crystal	system	method	remark	log10 of the desorption rate constant in s⁻¹ (200 °C)	log10 of the desorption rate constant in s⁻¹ (300 °C)	log10 of the desorption rate constant in s⁻¹ (400 °C)
CHCNH$_2$ adsorbed on Al/Cu-terminated θ-CuAl$_2$(101)	-	detailed balance with unit sticking on rev-vdW-DF2	this method missed its lab check on binding energies	-7.9	-3.4	-0.3
AlH2(dmap) adsorbed on Al-terminated NiAl(100)	dmap: 1-dimethylamino-2-propoxide	detailed balance with unit sticking on rev-vdW-DF2	this method missed its lab check on binding energies	-14.8	-8.9	-4.8